Calculated properties

Formula & Space group & System & Method & Remark & Result \\
\hline
As$_{3}$Be$_{4}$PRa$_{2}$ & Amm2 & - & PBEsol & - & atomic volume 19.5 A^3/atom \\
HfPt$_{2}$Se$_{3}$Te$_{3}$ & P3m1 & - & r²SCAN & doubtful: it includes the strain energy of another functional's geometry & E$_{form}$ -0.60 eV per atom \\
Hf2SnSSe5 & Cm & - & r2SCAN+D3(BJ) & - & unit cell dimension a 6.539 Å; lattice constant b 11.26 Å; c 6.233 Å; crystallographic density D$_{x}$ 6.535 g/cm^3; average nearest-neighbor distance 2.620 Å; β (conventional cell) 90.43 degrees \\
RuAlCl$_6$ & R$\bar{3}$m & +1% uniaxial strain along [0001] & r2SCAN+rVV10 & not the ground state & highest spin magnetic moment among all atomic sites 0.760 Bohr magnetons; ΔE vs. the undeformed cell 0.662 meV per atom; uniaxial normal stress (compression negative) 0.700 GPa \\